crystal, space group, theory, result, measured
Ni2CrS4, C2/m, r2SCAN meta-GGA, total magnetic moment per atom 0.00 μB/atom, -
HgGaSbTe, R3m, r2SCAN+rVV10, theoretical density 6.87 g/cm3; energy above the convex hull of competing phases 28 meV/atom; cohesive energy Ec 2.43 eV atom⁻¹, -
PtS, R-3m, vdW-DF-cx, formation energy per atom -0.29 eV atom⁻¹, "PtS (cooperite, P42/mmc): formation enthalpy = -81.6 kJ/mol"
ordered AgInSe1.5S0.5, C2, r2SCAN+rVV10, lowest energy change on exchanging the positions of two dissimilar atoms 1.05 eV, -